First-principles data

Within LDA, Cu2InBTe4 (I-4, No. 82) is found to have a theoretical minimum direct band gap of 0.606 eV.